First-principles data

When PbFe₂Si (P4/mmm) is calculated with r2SCAN, the net magnetic moment μ is 1.07 μB per atom. When Au₃V (P6₃/mmc) is calculated with PBEsol, the net magnetic moment μ is 0.00 μB per atom. We ran PBEsol on CoPb₂PO₆ (Fm3̄m) and found that its net magnetic moment μ is 0.40 μB per atom. When WFe2Ni (P4/mmm) is calculated with r2SCAN, the net magnetic moment μ is 0.51 μB per atom. We ran AM05 on χ-Co₃W and found that its net magnetic moment μ is 0.21 μB per atom. We ran AM05 on Ru₅CrSi₄ (P4/mmm) (remark: not the ground state) and found that its net magnetic moment μ is 0.20 μB per atom. We ran PBEsol on Bi₂Cr₂Ra (I4/mmm) (pressure: 0.5 GPa) and found that its net magnetic moment μ is 0.00 μB per atom. We ran HSE06 on PuNaKCl₆ (Cm) (+1% isotropic strain within the (001) plane) and found that its net magnetic moment μ is 0.44 μB per atom. We ran r2SCAN on Ni₄CoMn₃ (P4/mmm) ((001)-plane biaxial strain: +3%, cell clamped out of plane) and found that its net magnetic moment μ is 1.94 μB per atom. When MoV₂Se₄Te₂ (P6̄m2) is calculated with rev-vdW-DF2, the net magnetic moment μ is 0.19 μB per atom. When Heusler FeCo₂Si is calculated with r2SCAN, the net magnetic moment μ is 1.50 μB per atom. In the lab, it shows a saturation moment per atom of 1.5 μB (L2_1 Heusler). We ran r²SCAN-L on Ir₆CrHf (P4/mmm) and found that its net magnetic moment μ is 0.10 μB per atom. When Li14MnCuO9 (P3) (+2% biaxial strain in the (0001) plane) is calculated with r²SCAN+rVV10 (remark: doubtful: the cells may be in different spin or electronic states, so their differences needn't come from the stated change), the net magnetic moment μ is 0.22 μB per atom. When VPt2S6 (P-3m1) (at 8 GPa) is calculated with HSE12s, the net magnetic moment μ is 0.12 μB per atom. We ran r2SCAN on Al₃NiFe₂ (P4/mmm) and found that its net magnetic moment μ is 0.17 μB per atom. We ran PBEsol on CoPb2 (C2/m) and found that its net magnetic moment μ is 0.33 μB per atom. When MnTe₂ (R3̄m) (-0.8% isotropic strain within the (0001) plane) is calculated with rev-vdW-DF2, the net magnetic moment μ is 0.91 μB per atom. We ran MS-PBEl on Co₄MoHf₅ (P4/mmm) and found that its net magnetic moment μ is 0.35 μB per atom. We ran r²SCAN-L on Ru₅Si₃ (Cmmm) and found that its net magnetic moment μ is 0.14 μB per atom. We ran PBEsol on AgEuSeF (P4/nmm) and found that its net magnetic moment μ is 1.74 μB per atom. We ran MVS on Mn₂BaPSb (I4mm) (spins antiparallel between neighbouring (001) planes) and found that its net magnetic moment μ is 0.00 μB per atom. When DyMoO4 (I41/amd) is calculated with r2SCAN, the net magnetic moment μ is 0.90 μB per atom. We ran LDA+U on VTa₂O₆ (P4₂/mnm) (remark: not the ground state) and found that its net magnetic moment μ is 0.33 μB per atom. We ran HSE06 on Ni₂NpGe₂ (P4/mmm) (under uniaxial strain of +1.5% in the [001] direction) and found that its net magnetic moment μ is 0.04 μB per atom.